Simulation summary

Formula, Symmetry, Functional, Remark, top zone-centre optical mode [1/cm]
Ca₂Ta₂O₇, P1̄, r²SCAN, without LO-TO splitting, 884